Calculated properties

Compound	Space group	Case	Theory	Remark	Result
interstitial H near the a-Al2O3/a-In3GaZn2O8 interface	-	0.2 Å into the amorphous Al2O3 from interface 2, bonded to 1 O at charge +1, bonded to 1 Ga at charge -1	TASK	one site in one model; shallow levels aren't counted; its depth differs with its charge	only stable charge state within the gap of amorphous In3GaZn2O8 1 e
monoclinic HfO2	P21/c, monoclinic	complex of F on the O site and F on the O site, charge -1, spin 1/2, on the O site with 3 Hf at a mean 2.08 Å and the O site with 3 Hf at a mean 2.08 Å, about C1 symmetry, nucleus: F with 2 Hf at 2.16 to 2.17 Å, 1 F at 2.28 Å and 2 O at 2.44 to 2.47 Å, part of the defect, 2.96 Å from the atom with the most spin	DD-PBE0 on HSE06 geometries	-	isotropic part of the fluorine-19 hyperfine coupling 24.0 MHz; ¹⁹F axial hyperfine parameter (A∥ − a_iso)/2 5.81 MHz; integrated spin magnetization in the atom's Voronoi volume 0.007 electrons
gas-phase ion-pair formation e⁻ + SnMe(OMe) → Sn(OMe)⁺ + CH3⁻ + e⁻	-	-	r²SCAN-D4//ωB97X-D3(BJ)	not checked against measurements	thermodynamic threshold (T = 0 K) 8.90 eV
adsorbate-free W(110) surface	-	ordered monolayer of the thiol C11H24S (R-SH → RS* + ½ H2, R = undecyl), 3.54 molecules per nm², 1 per cell	BEEF-vdW on rev-vdW-DF2 geometries	this kind of calculation missed its lab check; such changes were mostly too negative	WF shift vs. uncoated substrate -1.65 eV
wurtzite GaN with Gd on 4.17% of the cation sites	-	stress-free, one quasi-random Ga46Gd2N48 cell, uniform polarization reversal through the layered hexagonal structure	r²SCAN+rVV10	-	spontaneous polarisation along c, taken as half the switched charge 131.2 μC/cm2; average displacement of the anions with respect to the cations 1.276 Å; path-averaged dynamical charge of the anion -2.97 e
the gas-phase dissociative ionization e⁻ + SiHCl2 → SiHCl⁺ + Cl + 2 e⁻	-	-	CCSD(T)//ωB97X-D3(BJ)	not checked against measurements	thermodynamic threshold (T = 0 K) 12.46 eV
adsorbate-free β-Ga2O3(010)	-	reaction GaCl3(py)* + pyridine(g) → GaCl3(py)2* (py = pyridine) at a top Ga atom (originally bonded to 3 O), 1.37 nm² cell	r²SCAN+rVV10	not checked against measurements; a state may be metastable; crowded by its periodic images; the surface is metastable, as it has a lower form	reaction energy ΔE for taking up the ligand -0.57 eV
reaction [Ce(HO2)(H2O)6]²⁺ + HO2⁻ ⇌ [Ce(HO2)2(H2O)5]⁺ + H2O in aqueous solution	-	ligand, in any protonation state: peroxide	PBE0-D3(BJ)/SMD//B3LYP-D4 with no outer waters	the same calculation in ωB97M-V/SMD missed its lab check; the method's mean absolute error on like measurements is 8.8 log units	log K for binding at 25 °C 10.4
α-quartz SiO2	-	complex of Cu in an interstitial position and B on the Si site, charge +1, spin 1/2, about C1 symmetry, nucleus: O with 1 B at 1.59 Å, 1 Si at 1.65 Å and 1 Cu at 1.84 Å, 1.84 Å from the atom with the most spin	HSE06	-	Np↑ − Np↓ in the atom's PAW sphere 0.071 electrons
phosphosilicate glass (PSG) with P:Si = 1:8 (Si32P4O74 model)	-	one N2 molecule, at one cell's lowest site, centred 3.13 Å from the nearest atom of the undisturbed glass, closest contact N to O 3.08 Å	r²SCAN on r²SCAN+rVV10 geometries	not checked against measurements; the glass is a bond-switching model	energy of solution from the gas phase (negative if energetically favourable) -0.04 eV
a free-standing (010) film of 6 cation layers cut from monoclinic (P21/c) Hf0.5Zr0.5O2	-	Hf and Zr in alternate planes, with 3 H2O taken up on each face per 27 Å² cell	one-shot HSE06 on r²SCAN+rVV10 orbitals and geometries	not checked against measurements; some molecules are loosely bound and turn easily; sensitive to the arrangement of H	change in ionization potential relative to the bare film (from the bulk VBM, averaged over both surfaces) -2.41 eV
amorphous Ga-Zn oxide (Ga:Zn = 1:1)	-	Zn atom (neighbours O at 1.91, 1.93, 1.96 and 2.00 Å; nearest metal Ga at 3.10 Å; 7.06 Å from the defect) at an O vacancy holding one H (charge 0; as H on metal; the missing O was bonded to 1 Ga and 3 Zn; nearest metals Zn at 1.7 Å, Zn at 2.0 Å, Ga at 2.2 Å, Zn at 2.3 Å and Ga at 3.3 Å)	r²SCAN	a learned potential made the glass; this form is never the stable one in HSE06	atomic s spin population ρs in the PAW sphere 0.002 electrons; np↑ − np↓ within the atomic PAW sphere 0.001 electrons; on-site d spin population (PAW sphere) 0.002 electrons
CHC(O)CHCO(ads) → OCCHCO(ads) + CH(ads) on Co(0001)	-	-	r²SCAN+rVV10//rev-vdW-DF2	not checked against measurements	reaction energy at infinite separation of the adsorbed species -0.05 eV
the reaction BN* → B* + N* on Ru/Si-terminated CsCl-type RuSi(110)	-	-	optB88-vdW//rev-vdW-DF2	not checked against measurements; the surface itself rearranges	reaction energy at infinite separation of the adsorbed species 1.11 eV
gaseous SiH3OO	-	name: silylperoxyl radical	CCSD(T)//ωB97X-D3(BJ)	the ion is at best metastable	adiabatic ionization potential 9.54 eV
Ru(0001) (clean surface)	-	tricarbonyl(2,3-dimethylbutadiene)ruthenium adsorbed on a full inhibitor layer of butylphosphonic acid (bound by BuPO3H2 → PC4H10O3* + ½ H2; 5.7 per nm²), 1.57 nm² cell	rev-vdW-DF2//r²SCAN+rVV10	not checked against measurements; the reference layer relaxed to a lower form	energy of molecular adsorption, with negative values meaning bound -0.44 eV
the gas-phase reaction Hf(NCO)(NMe2)3 → Hf(NMe2)3 + NCO	-	-	ωB97M(2)//PBE0-D3(BJ)	not checked against measurements	bond-breaking enthalpy at 298 K 556.6 kJ/mol
P-3m1 Pt2Al3(01-12) with 8.0 O atoms per nm², deposited at random and annealed	-	mean of 2 samples, 151 Å² surface cell	r²SCAN	-	average interfacial Al-O bond length (added atoms to substrate) 1.77 Å; average interfacial Pt-O bond length (added atoms to substrate) 2.28 Å
a-InGaO (In:Ga = 2:1)	-	O atom (neighbours Ga at 1.82 Å (which has 3 O), In at 2.12 Å (5 O), In at 2.21 Å (6 O); 3.5 Å from the defect) at an O vacancy (charge +1; the missing O was bonded to 1 In and 2 Ga; nearest metals Ga at 2.1 Å, Ga at 2.5 Å, In at 2.6 Å, In at 3.3 Å and Ga at 3.3 Å)	HSE06 on r²SCAN geometries	a learned potential made the glass; it may ionize in a larger cell; this form is never the stable one in HSE06	atomic s spin population ρs in the PAW sphere 0.004 electrons; np↑ − np↓ within the atomic PAW sphere 0.038 electrons
amorphous InGaZnO_x (In/Ga/Zn molar ratio 1/1/4)	-	In atom (bonded to 4 O; 3.45 Å from the defect) at an O vacancy (charge +2; the missing O was bonded to 1 In, 1 Ga and 1 Zn; nearest metals In at 2.3 Å, Zn at 2.5 Å, Ga at 2.7 Å, In at 3.4 Å and In at 3.5 Å)	HSE06 on r²SCAN geometries	such values missed their lab check, which had only other elements; a learned potential made the glass	C_Q (e²qQ/h) of ¹¹⁵In 303 MHz
lone ruthenium adatom on suspended monolayer 1H-MoSe2 with one Mo vacancy and its entire first Se coordination shell of six atoms also vacant	-	at the transition state for passing through	r²SCAN+rVV10	-	vertical distance from the sheet midplane 0.00 Å; electrons lost by Ru according to Bader charge analysis -0.03 e; Hirshfeld moment on Ru 1.91 Bohr magnetons; net spin moment 0 Bohr magnetons; r_min(Ru–Mo) 2.51 Å; r_min(Ru–Se) 2.78 Å
AlN(10-10), with one NH2 on each top Al and one H on each top N	-	reaction N-H* + AlMe3 → N-AlMe2* + CH4 (first ligand exchange), 0.93 nm² cell	rev-vdW-DF2//r²SCAN+rVV10	not checked against measurements; other bonds change too	energy of the separated products relative to the separated reactants -1.17 eV; reaction energy from separated reactants to adsorbed products, before desorption -1.06 eV
Te-alloyed polar Pca2₁ ZrO2 with Te on 3.12% of cation sites	-	stress-free, one quasi-random Zr31TeO64 cell, single domain, axis 1 the long one and 3 along the polarization as counted from fluorite	PBEsol	not checked against measurements	elastic modulus C11 359 GPa; elastic modulus C22 367 GPa; elastic modulus C33 356 GPa; elastic modulus C23 124 GPa; elastic modulus C13 112 GPa; elastic modulus C12 145 GPa
3R-InSe	-	H in an interstitial position	DD-RSH-CAM	a lower state may be missing; this method missed its lab check	ε(+1/−1) − Ev 0.93 eV; Ec − ε(+1/−1) 0.52 eV
gas-phase fragmentation of the SnCl3(NH2)⁻ anion to Cl⁻ and neutral SnCl2(NH2)	-	-	ωB97M-V//ωB97X-D3(BJ)	not checked against measurements	dissociation energy D_0 2.05 eV
the gas-phase ion-pair formation e⁻ + MnI(CO)5 → Mn(CO)5⁺ + I⁻ + e⁻	-	-	r²SCAN-D4//ωB97X-D3(BJ)	not checked against measurements	thermodynamic threshold (T = 0 K) 7.08 eV
the gas-phase dissociative electron attachment e⁻ + Ge(CH2SiMe3)Cl3 → GeCl3 + CH2SiMe3⁻	-	-	r²SCAN-D4//ωB97X-D3(BJ)	not checked against measurements	thermodynamic threshold (T = 0 K) 2.43 eV
isolated neutral Cu–Ga atom pair	-	lowest electronic state found, the interaction energy over the bare nuclei's repulsion	scalar-relativistic r²SCAN	not checked against measurements	screening function at r = 0.25 Å 0.179; screening function at r = 0.3 Å 0.141; screening function at r = 0.35 Å 0.111; screening function at r = 0.4 Å 0.0853; screening function at r = 0.45 Å 0.0667; screening function at r = 0.5 Å 0.0533
Hf(OMe)4 adsorbed on β-Si3N4(0001) with 6.0 F and 6.0 NH per nm²	-	coverage 0.67 per nm², intact	r²SCAN+rVV10	not checked against measurements; counts from the monomer, though the vapour can be largely dimers; at best metastable, as a reacted form is lower in r2SCAN+rVV10	adsorption energy, defined as E(adsorbate/surface) − E(surface) − E(free adsorbate) -0.90 eV
Zr adatom on a free-standing 1H-MoSe2 monolayer with a V_Se2 column vacancy (top and bottom Se of the same column missing)	-	where it lands, in a periodic sheet of 79 atoms	HSE06+rVV10 on r²SCAN+rVV10 geometries	-	top filled electronic level, measured from the vacuum level on the side where the atom sits -5.39 eV; LUMO energy relative to the vacuum level on the atom's side -3.84 eV
the gas-phase ion-pair formation e⁻ + Ta(SiMe3)Cl4 → TaCl4⁻ + SiMe3⁺ + e⁻	-	-	ωB97M-V//ωB97X-D3(BJ)	not checked against measurements; a ground state's spin is unsure	thermodynamic threshold (T = 0 K) 6.22 eV
anion dissociation (Nb(O)H⁻ → NbH⁻ + O, gas phase)	-	-	ωB97M-V//ωB97X-D3(BJ)	not checked against measurements; a ground state's spin is unsure	dissociation energy D_0 7.85 eV